Calculated properties

Compound; Symmetry; Case; Method; Remark; Result
Al2Si2O7; Aea2; -; HSE06; -; calculated band gap 6.19 eV
MgSeO4·3H2O; P213; -; HSE06; -; calculated band gap 6.14 eV
ZrGa2 (100) surface; Cmmm; -; r2SCAN; -; work function 3.91 eV
K2MgSnSe2S2; P-421m; -; PBEsol; -; calculated least direct gap 2.10 eV
Ba6Ca4V6O25; P-3; O_i defect; r2SCAN; -; "binding energy of one added O atom 0.92 eV; volume that one added O atom takes up 10.8 Å³; change of the cell's net moment with one O atom added 0.00 μB"
Mo15S19 (10-10) surface; P63/m; -; r2SCAN; on (10−10), O next to Mo, H to S; "barrier to splitting adsorbed H2O in r2SCAN 1.13 eV; barrier to splitting gaseous H2O in r2SCAN 0.16 eV; energy of H2O's fragments side by side in r2SCAN 0.13 eV; transition-state energy for splitting H2O in r2SCAN 0.16 eV"
TaTc24Sn4; I-43m; NM calculation; r2SCAN; -; volume 15.2 Å³/atom
InCrNbO7; P-3; -; r²SCANh; -; volume 13.9 Å³/atom
PdSiSe3; P4/m; -; rev-vdW-DF2; -; "density 5.08 g/cm³; energy above competing phases 44 meV/atom"
Mg2TiO4; Pnma; ion: H, by: interstitial, directions: 1; a learned potential (on structures that it relaxed and DFT didn't); -; migration barrier for interstitial H along the easiest path, by a learned potential 0.64 eV
Pb3Mg2Nb4O18; P21; -; r2SCAN; -; volume 12.3 Å³/atom
MgBeTe2; Pna21; -; HSE06; -; "calculated least direct gap 3.24 eV; calculated band gap with spin-orbit coupling 2.96 eV; density 4.35 g/cm³; energy above competing phases 38 meV/atom"
Zn2GaO2(BO3); Pbam; -; r2SCAN; with most of the surface rearranged; "mean surface energy of the equilibrium shape 1.11 J/m²; share of the equilibrium shape on its main form of face 36 %; flatness of the equilibrium shape 1.46; elongation of the equilibrium shape 1.41; sphericity of the equilibrium shape 0.86; formation energy of a 5 nm particle -1.942 eV per atom"
Ti2MoN3 (0001) surface; R-3m; -; r2SCAN; -; surface energy 1.38 J/m2
Hf3Ni2Ge3; Cmcm; -; r2SCAN; -; "density 11.38 g/cm³; energy above competing phases 36 meV/atom; cohesive energy 5.74 eV/atom; states at Fermi level 0.44 per eV per atom"
Sr4PtBO3N; P4/nmm; -; r²SCAN+rVV10; -; "density 6.32 g/cm³; energy above competing phases 34 meV/atom; cohesive energy 5.60 eV/atom; states at Fermi level 0.04 per eV per atom"